{"formula": "the aqueous half-reaction [CoF(H2O)5]²⁺ + e⁻ ⇌ [CoF(H2O)5]⁺", "xc": "ωB97M-V/SMD//B3LYP-D4 with no outer waters and a literature proton hydration energy", "remark": "this method missed its lab check; the method's mean absolute error on like measurements is 0.49 V", "standard half-cell reduction potential versus SHE [V]": 2.37}